Q: What does DFT-r2SCAN give for the (20-1) surface of NaSbO(O2) (C2/m, no. 12)?
A: The surface energy is 0.05 J/m2.

Task: estimate the DFT-HSE06 result for BeSi2O5 (Pnma).
Answer: computed least direct gap 6.77 eV

Task: estimate the r2SCAN+rVV10 result for SiS3 (Pmma, no. 51).
Answer: volume 23.0 Å³/atom

Task: estimate the DFT-r2SCAN result for Zn2Ru2O5 (Pmn21).
Answer: energy of formation -1.25 eV/atom

Q: What does DFT-r2SCAN give for MnGaSi (Fdd2, no. 43)?
A: The computed band gap is 0.31 eV.

Q: What does DFT-r2SCAN give for Al3C2 (P-3m1, no. 164)?
A: The computed band gap is 0.81 eV.

Q: What does the learned potential PET-OMATPES, at its own relaxed structure and not DFT's give for Cu2Ni2O5 (Pna2_1, no. 33)?
A: The volume in a learned potential, at its own relaxed structure is 9.70 Å³ per atom, the formation energy in a learned potential, at its own relaxed structures is -0.894 eV per atom and the energy above rivals in a learned potential, at its own relaxed structures is 51 meV per atom.

Q: What does the RPA on formation and cohesion (on r2SCAN's orbitals) give for Ta3Te (P4/nmm, no. 129)?
A: The formation energy by the RPA is -0.18 eV per atom and the cohesive energy by the RPA is 6.79 eV per atom.

Q: What does DFT-HSE06 give for K3AsSe2S2 (Pnma, no. 62)?
A: The computed band gap is 2.70 eV.

Task: estimate the r2SCAN+rVV10 result for Hg3BeSe4 (I-42m, no. 121).
Answer: density 7.59 g/cm³, energy above competing phases 38 meV/atom and cohesive energy 2.50 eV/atom

Task: estimate the r2SCAN+rVV10 result for AgGeBr3 (P1, no. 1).
Answer: bulk modulus 17 GPa

Q: What does DFT-HSE06 give for Ni2GeO4 (Fd-3m)?
A: The computed least direct gap is 3.88 eV.

Q: What does DFT-r2SCAN give for CaZn3S4 (P6_3/mmc, no. 194)?
A: The volume is 17.8 Å³/atom.

Task: estimate the r2SCAN+U result for Ni10Si3O16 (R-3m, no. 166) (remark: the magnetic order is undecided).
Answer: largest atomic moment 1.72 μB, magnetisation 0.34 T and lead of parallel spins over the best other order -58.7 meV per magnetic atom

Q: What does DFT-r2SCAN give for a (10-13)-oriented TiMoN2 surface (P6_3/mmc, no. 194)?
A: The work function is 3.60 eV.

Q: What does DFT-r2SCAN give for a (011)-oriented FeBe2B2 surface (Pnnm, no. 58)?
A: The work function is 3.91 eV.

Q: What does r2SCAN+rVV10 give for Y2Mg3P4 (P-3m1, no. 164)?
A: The net moment is 0.00 μB/atom.

Q: What does DFT-r2SCAN give for Ga5Ge2 (Cm, no. 8)?
A: The volume is 23.1 Å³/atom.

Task: estimate the DFT-r2SCAN result for Na2BaO2 (I-42d, no. 122).
Answer: net moment 0.00 μB/atom

Q: What does DFT-r2SCAN give for YCoHfN3 (C2/m, no. 12)?
A: The largest atomic moment is 2.10 μB and the magnetisation is 0.49 T.

Task: estimate the r2SCAN+rVV10 result for needle-like SrHfSe3 (Pnma).
Answer: bulk modulus 54 GPa

Task: estimate the r2SCAN+rVV10 result for Mo13P3N12 (P-62m, no. 189).
Answer: net moment 0.00 μB/atom

Task: estimate the r2SCAN+rVV10 result for a (11-22)-oriented TlAgCd2Te3 surface (P6_3/mmc, no. 194).
Answer: surface energy 0.32 J/m2

Q: What does r2SCAN+U give for Na9Fe4Mo5O24(PO4) (R3m, no. 160)?
A: The energy of formation is -2.06 eV/atom.